{"compound": "EuIrAgH6", "space_group": "F-43m", "method": "DFT (r2SCAN)", "rms displacement along one axis at 298 K (Eu) [Å]": 0.095, "rms displacement along one axis at 298 K (Ir) [Å]": 0.089, "rms displacement along one axis at 298 K (Ag) [Å]": 0.170, "rms displacement along one axis at 298 K (H) [Å]": 0.187}